First-principles data

* α-cristobalite SiO2(101) with 4.9 single silanols per nm², reaction O-WF5* + MeOH → O-WF4(OMe)* + HF (co-reactant's ligand exchange; following O-H* + WF6 → O-WF5* + HF; the grafted W is bonded to one O of the surface), 1.63 nm² cell: r2SCAN+rVV10 zero-point vibrational energy (ZPVE) correction to the barrier from the adsorbed state -0.10 eV, ZPE correction to the TS energy (relative to separated reactants) -0.04 eV, ΔE_ZPE for reactant adsorption before reaction 0.07 eV, ZPE correction to the reaction energy from separated reactants to separated products -0.05 eV